Formula; Space group; Case; Functional; Result
chalcopyrite MgSnSb2; -; gap: HSE06, wavelength: 589, thickness: 500; r2SCAN+rVV10; calculated Kane energy EP of the lowest direct interband transition 3.86 eV
CuAl5Se8; F-43m; -; HSEsol; V/N 20.4 Å^3/atom
Tl3SbBr6; P21/c; -; HSE06+D3; net spin moment 0.00 μ_B/atom
YPt7Al2; I4/mmm; -; r2SCAN+rVV10; E_f -0.89 eV/atom